First-principles data

| crystal | case | method | remark | ¹⁷O NMR quadrupolar coupling parameter C_Q [MHz] |
|---|---|---|---|---|
| melt-quenched amorphous InGaZnO4 (quench rate 270 K/ps) | O atom (bonded to 1 In and 2 Ga; 2.92 Å from the defect) at an O vacancy holding one H (charge +1; as H on metal; the missing O was bonded to 2 In and 1 Ga; nearest metals Ga at 1.9 Å, In at 2.3 Å, In at 2.6 Å, Zn at 2.8 Å and In at 3.1 Å) | LAK on r²SCAN geometries | such values missed their lab check; a learned potential made the glass | 4.30 |